Calculated properties

r²SCAN gives a (010) slab of V4Ni2P3 [Amm2, no. 38] (d_slab = 10.5 Å) a DOS within ~0.2 eV of EF of 0.795 states/eV per atom.